Computed values

Crystal	Symmetry	Case	Theory	(0/+) defect level above the top of the valence band [eV]	(0/+) defect level below the bottom of the conduction band [eV]
NaAgZnF4	Imma, orthorhombic	Al_Zn center	HSE06	3.58	0.20